Computed values

compound, symmetry, system, theory, result
Mg2Zn, "P-62m, #189", -, revPBE, average volume per atom 19.8 A^3/atom
ordered Li0.8Na0.2F, "I4/mmm, #139", "+3.38% shear, axes [001] and [100]", DFT-PBEsol, CBM effective mass 0.83 m_e
ZrGe2S2O4, P1, -, SevenNet-l3i5 (machine-learned potential), Hill shear modulus 21.35 GPa; Hill Young's modulus EH 53.27 GPa; Poisson's ratio (Voigt–Reuss–Hill average) 0.248; polycrystalline longitudinal elastic wave velocity vl 4.175 km s⁻¹; vt (polycrystal) 2.418 km s⁻¹; Debye characteristic temperature from elastic data 302.5 K
AgCuAl2, "P3m1, #156", -, SevenNet-0 (machine-learned potential), formation enthalpy -0.04 eV/atom
MgCdS2, P3m1, -2% uniaxial strain along [11-20], DFT-PBEsol, computed energy gap 1.83 eV
PbZnS2, "Cm, #8", -, rev-vdW-DF2, density 5.664 g/cm^3; avg. NN distance rNN 2.432 Å; unit cell dimension a 12.99 Å; b-axis length 3.785 Å; unit-cell parameter c 4.019 Å; conventional unit cell angle β 92.53 degrees
PtWO4, "P2/c, #13", -, DFT-PBEsol, mean density of states in a window of roughly ±0.4 eV centred on EF 0.392 states/eV per atom
BaSr2Co2O6, "I4/mmm, #139", -, PBE+U, total magnetic moment per atom 0.00 Bohr magnetons per atom